{"formula": "K adatom on a free-standing 1T-PtS2 monolayer containing a single top-layer S vacancy", "xc": "r2SCAN+rVV10", "remark": "this method missed its lab check", "binding energy at the most stable site, relative to the free atom (positive = bound) [eV]": 3.16, "energy at the top of the pass-through barrier, relative to the atom far from the sheet [eV]": 2.09, "E_f at the lowest-energy site (μ_K = bulk K) [eV]": -2.24, "energy at the through-sheet saddle point with respect to bulk potassium [eV]": 3.01, "energy change from an adatom on the pristine sheet to the most stable site [eV]": -0.91, "energy relative to an adatom on the pristine sheet at the transition state for passing through [eV]": 4.34}
{"formula": "isolated Mg atom on substrate-free 1H-MoSe2 single layer with two side-by-side through-thickness Se divacancies", "xc": "r2SCAN+rVV10", "remark": "this method missed its lab check", "binding energy at the most stable site, relative to the free atom (positive = bound) [eV]": 2.43, "energy at the top of the pass-through barrier, relative to the atom far from the sheet [eV]": -1.78, "E_f at the lowest-energy site (μ_Mg = bulk Mg) [eV]": -0.62, "energy at the through-sheet saddle point with respect to bulk magnesium [eV]": 0.03, "energy change from an adatom on the pristine sheet to the most stable site [eV]": -2.00, "energy relative to an adatom on the pristine sheet at the transition state for passing through [eV]": -1.36}
{"formula": "one Li atom on free-standing nanoporous graphene with a pore made by removing one carbon hexagon, its 6 rim atoms replaced by O", "xc": "rev-vdW-DF2 on r2SCAN+rVV10 geometries", "remark": "the same calculation in r2SCAN+rVV10 missed its lab check", "binding energy at the most stable site, relative to the free atom (positive = bound) [eV]": 1.94, "energy change from an adatom on the pristine sheet to the most stable site [eV]": -0.63}
{"formula": "Cr adatom on a free-standing 1T-PtSe2 monolayer containing a single top-layer Se vacancy", "xc": "HSE06+rVV10 on r2SCAN+rVV10 geometries", "remark": "the same calculation in r2SCAN+rVV10 missed its lab check; a lower state that displaces an atom of the sheet isn't counted", "binding energy at the most stable site, relative to the free atom (positive = bound) [eV]": 3.44, "energy change from an adatom on the pristine sheet to the most stable site [eV]": -1.92}
{"formula": "one Cu atom on a perfect, vacancy-free 1H-MoSe2 ML sheet (freestanding)", "xc": "rev-vdW-DF2 on r2SCAN+rVV10 geometries", "remark": "the same calculation in r2SCAN+rVV10 missed its lab check", "binding energy at the most stable site, relative to the free atom (positive = bound) [eV]": 1.22, "energy at the top of the pass-through barrier, relative to the atom far from the sheet [eV]": 0.95}
{"formula": "one Ag adatom on freestanding perfect 1H-MoS2 monolayer with the in-plane lattice expanded by 2% biaxially", "xc": "rev-vdW-DF2 on r2SCAN+rVV10 geometries", "remark": "the same calculation in r2SCAN+rVV10 missed its lab check", "binding energy at the most stable site, relative to the free atom (positive = bound) [eV]": 0.56, "energy at the top of the pass-through barrier, relative to the atom far from the sheet [eV]": 4.15}
{"formula": "single Zr atom on unsupported graphene with one V_C point defect", "xc": "r2SCAN+rVV10", "remark": "this method missed its lab check", "binding energy at the most stable site, relative to the free atom (positive = bound) [eV]": 8.29, "energy at the top of the pass-through barrier, relative to the atom far from the sheet [eV]": -3.21, "E_f at the lowest-energy site (μ_Zr = bulk Zr) [eV]": -2.33, "energy at the through-sheet saddle point with respect to bulk zirconium [eV]": 2.75, "energy change from an adatom on the pristine sheet to the most stable site [eV]": -6.42, "energy relative to an adatom on the pristine sheet at the transition state for passing through [eV]": -1.35}
{"formula": "single Ta atom on free-standing monolayer 1H-MoSe2 with one Se of the top layer substituted by O", "xc": "RPBE on r2SCAN+rVV10 geometries", "remark": "the same calculation in r2SCAN+rVV10 missed its lab check; the atom pulls one of the sheet's from its place; a lower state that displaces an atom of the sheet isn't counted", "binding energy at the most stable site, relative to the free atom (positive = bound) [eV]": 4.87, "energy change from an adatom on the pristine sheet to the most stable site [eV]": -3.17}
{"formula": "one Ni atom on free-standing graphene with a single C vacancy, at 6% biaxial tension", "xc": "r2SCAN+rVV10", "remark": "this method missed its lab check", "binding energy at the most stable site, relative to the free atom (positive = bound) [eV]": 7.18, "E_f at the lowest-energy site (μ_Ni = bulk Ni) [eV]": -2.33, "energy change from an adatom on the pristine sheet to the most stable site [eV]": -5.28}
{"formula": "copper", "sg": "Fm-3m", "case": "Zr_Cu-C_i pair, supercell size: 108 sites", "xc": "RPBE on rescaled r2SCAN geometries", "remark": "not checked against measurements", "binding energy of the lowest-energy configuration found (positive = attractive) [eV]": 0.589}
{"formula": "one Zn atom on free-standing pristine monolayer h-BN", "xc": "HSE06+rVV10 on r2SCAN+rVV10 geometries", "remark": "the same calculation in r2SCAN+rVV10 missed its lab check", "binding energy at the most stable site, relative to the free atom (positive = bound) [eV]": 0.14, "energy at the top of the pass-through barrier, relative to the atom far from the sheet [eV]": 7.76}
{"formula": "Rh adatom on freestanding h-BN (monolayer) with a four-atom pore, made by removing one N and its three neighbours, with all 6 rim atoms replaced by O", "xc": "HSE06+rVV10 on r2SCAN+rVV10 geometries", "remark": "the same calculation in r2SCAN+rVV10 missed its lab check", "binding energy at the most stable site, relative to the free atom (positive = bound) [eV]": 0.68, "energy at the top of the pass-through barrier, relative to the atom far from the sheet [eV]": -0.30, "energy change from an adatom on the pristine sheet to the most stable site [eV]": 0.28, "energy relative to an adatom on the pristine sheet at the transition state for passing through [eV]": 0.66}
{"formula": "single Zn atom on free-standing ML 1T-TiS2 with a top-bottom S vacancy pair at the shortest possible separation", "xc": "HSE06+rVV10 on r2SCAN+rVV10 geometries", "remark": "the same calculation in r2SCAN+rVV10 missed its lab check; the empty opening is metastable", "binding energy at the most stable site, relative to the free atom (positive = bound) [eV]": 1.03, "energy at the top of the pass-through barrier, relative to the atom far from the sheet [eV]": -0.05, "energy change from an adatom on the pristine sheet to the most stable site [eV]": -0.33, "energy relative to an adatom on the pristine sheet at the transition state for passing through [eV]": 0.65}
{"formula": "one Sr atom on substrate-free monolayer 1H-MoS2 with one vacant Mo site", "xc": "RPBE on r2SCAN+rVV10 geometries", "remark": "the same calculation in r2SCAN+rVV10 missed its lab check", "binding energy at the most stable site, relative to the free atom (positive = bound) [eV]": 4.10, "energy at the top of the pass-through barrier, relative to the atom far from the sheet [eV]": -3.00, "energy change from an adatom on the pristine sheet to the most stable site [eV]": -3.56, "energy relative to an adatom on the pristine sheet at the transition state for passing through [eV]": -2.45}
{"formula": "lone Mo atom on a free-standing graphene sheet with a 555777-type double vacancy", "xc": "RPBE on r2SCAN+rVV10 geometries", "remark": "the same calculation in r2SCAN+rVV10 missed its lab check", "binding energy at the most stable site, relative to the free atom (positive = bound) [eV]": 1.56, "energy change from an adatom on the pristine sheet to the most stable site [eV]": -1.74}
{"formula": "one Au atom on a free-standing 1H-WSe2 monolayer with a top-bottom Se vacancy pair at the closest possible separation", "xc": "RPBE on r2SCAN+rVV10 geometries", "remark": "the same calculation in r2SCAN+rVV10 missed its lab check", "binding energy at the most stable site, relative to the free atom (positive = bound) [eV]": 1.55, "energy at the top of the pass-through barrier, relative to the atom far from the sheet [eV]": 1.00, "energy change from an adatom on the pristine sheet to the most stable site [eV]": -1.30, "energy relative to an adatom on the pristine sheet at the transition state for passing through [eV]": 1.25}
{"formula": "one Hf atom on free-standing pristine monolayer 1T-PtSe2", "xc": "HSE06+rVV10 on r2SCAN+rVV10 geometries", "remark": "the same calculation in r2SCAN+rVV10 missed its lab check", "binding energy at the most stable site, relative to the free atom (positive = bound) [eV]": 7.85}
{"formula": "one Au atom on free-standing monolayer 1H-NbS2 with one S vacancy in the upper face", "xc": "rev-vdW-DF2", "remark": "the same calculation in r2SCAN+rVV10 missed its lab check", "binding energy at the most stable site, relative to the free atom (positive = bound) [eV]": 3.52, "energy at the top of the pass-through barrier, relative to the atom far from the sheet [eV]": -0.30, "E_f at the lowest-energy site (μ_Au = bulk Au) [eV]": -0.15, "energy at the through-sheet saddle point with respect to bulk gold [eV]": 3.07, "energy change from an adatom on the pristine sheet to the most stable site [eV]": -1.51, "energy relative to an adatom on the pristine sheet at the transition state for passing through [eV]": 1.71}
{"formula": "single Cr atom on free-standing ML 1T-SnS2 with a top-bottom S vacancy pair at the shortest possible separation", "xc": "r2SCAN+rVV10", "remark": "this method missed its lab check", "binding energy at the most stable site, relative to the free atom (positive = bound) [eV]": 4.70, "energy at the top of the pass-through barrier, relative to the atom far from the sheet [eV]": -1.87, "E_f at the lowest-energy site (μ_Cr = bulk Cr) [eV]": -0.95, "energy at the through-sheet saddle point with respect to bulk chromium [eV]": 1.88, "energy change from an adatom on the pristine sheet to the most stable site [eV]": -1.50, "energy relative to an adatom on the pristine sheet at the transition state for passing through [eV]": 1.33}
{"formula": "one Sb atom on a perfect, vacancy-free 1H-MoSe2 ML sheet (freestanding)", "xc": "HSE06+rVV10 on r2SCAN+rVV10 geometries", "remark": "the same calculation in r2SCAN+rVV10 missed its lab check", "binding energy at the most stable site, relative to the free atom (positive = bound) [eV]": 0.34, "energy at the top of the pass-through barrier, relative to the atom far from the sheet [eV]": 3.75}
{"formula": "copper dialuminide", "sg": "I4/mcm", "case": "Mo_Al-O_i pair, θ phase structure, 96-site supercell, 3.68 Å apart, sharing 1 host neighbour, O beside 4 Al", "xc": "PBEsol on rescaled r2SCAN geometries", "remark": "not checked against measurements; the interaction reaches far, so further shells and periodic images may matter", "binding energy Eb (positive values indicate an attractive interaction) [eV]": 0.192}
{"formula": "single Fe atom on free-standing ML 1T-ZrS2 with a top-bottom S vacancy pair at the shortest possible separation", "xc": "HSE06+rVV10 on r2SCAN+rVV10 geometries", "remark": "the same calculation in r2SCAN+rVV10 missed its lab check; the empty opening is metastable", "binding energy at the most stable site, relative to the free atom (positive = bound) [eV]": 3.22, "energy at the top of the pass-through barrier, relative to the atom far from the sheet [eV]": -1.67, "energy change from an adatom on the pristine sheet to the most stable site [eV]": -0.17, "energy relative to an adatom on the pristine sheet at the transition state for passing through [eV]": 1.38}
{"formula": "single Ti atom on unsupported graphene with one V_C point defect", "xc": "rev-vdW-DF2 on r2SCAN+rVV10 geometries", "remark": "the same calculation in r2SCAN+rVV10 missed its lab check", "binding energy at the most stable site, relative to the free atom (positive = bound) [eV]": 8.11, "energy at the top of the pass-through barrier, relative to the atom far from the sheet [eV]": -4.35, "energy change from an adatom on the pristine sheet to the most stable site [eV]": -6.35, "energy relative to an adatom on the pristine sheet at the transition state for passing through [eV]": -2.59}
{"formula": "one In atom on free-standing graphene with a divacancy whose 4 rim atoms are replaced by N and O in turn", "xc": "RPBE on r2SCAN+rVV10 geometries", "remark": "the same calculation in r2SCAN+rVV10 missed its lab check", "binding energy at the most stable site, relative to the free atom (positive = bound) [eV]": 1.63, "energy at the top of the pass-through barrier, relative to the atom far from the sheet [eV]": 0.47, "energy change from an adatom on the pristine sheet to the most stable site [eV]": -1.27, "energy relative to an adatom on the pristine sheet at the transition state for passing through [eV]": 0.84}